Calculated properties

Within B2GP-PLYP-D3(BJ)//ωB97X-D3(BJ), electron-impact dissociative ionization of gaseous Ni(OH)(hfac) to neutral Ni(OH) and a rearranged hfac⁺ cation, with 2 electrons leaving (hfac: hexafluoroacetylacetonato) (remark: not checked against measurements; spin-contaminated; an electronic state is unsure) is found to have a 0 K thermochemical limit for the reaction of 14.91 eV.

Within PBE0-D3(BJ)//ωB97X-D3(BJ), the gas-phase dissociative electron attachment e⁻ + BCpMe2 → BMe2⁻ + Cp (remark: not checked against measurements) is found to have a 0 K thermochemical limit for the reaction of 3.65 eV.

the gas-phase dissociative ionization e⁻ + Cu(nacnac)(SMe2) → Cu(nacnac) + Me2S⁺ + 2 e⁻ (nacnac: N,N'-dimethyl-2,4-pentanediiminato) was studied in ωB97M-V//ωB97X-D3(BJ) (remark: not checked against measurements), where its 0 K thermochemical limit for the reaction equals 9.50 eV.

Within CCSD(T)//ωB97X-D3(BJ), the gas-phase dissociative electron attachment e⁻ + Al(MeCp)Me2 → AlMe2 + MeCp⁻ (remark: not checked against measurements) is found to have a 0 K thermochemical limit for the reaction of 1.73 eV.

Within PBE0-D3(BJ)//ωB97X-D3(BJ), the gas-phase dissociative electron attachment e⁻ + P(iPr)3 → P(iPr)2 + iPr⁻ (remark: not checked against measurements) is found to have a 0 K thermochemical limit for the reaction of 3.02 eV.

Within CCSD(T)//ωB97X-D3(BJ), the gas-phase ion-pair formation e⁻ + InMe3(NHMe2) → InMe2(NHMe2)⁺ + CH3⁻ + e⁻ (remark: not checked against measurements) is found to have a 0 K thermochemical limit for the reaction of 7.76 eV.

the gas-phase dissociative ionization e⁻ + NbF5(OMe2) → NbF5 + Me2O⁺ + 2 e⁻ was studied in r2SCAN-D4//ωB97X-D3(BJ) (remark: not checked against measurements), where its 0 K thermochemical limit for the reaction equals 10.42 eV.

Within PBE0-D3(BJ)//ωB97X-D3(BJ), the gas-phase dissociative ionization e⁻ + Co(CO)2(NO)(thf) → Co(CO)(NO)(thf) + CO⁺ + 2 e⁻ (thf: tetrahydrofuran) (remark: not checked against measurements) is found to have a 0 K thermochemical limit for the reaction of 15.15 eV.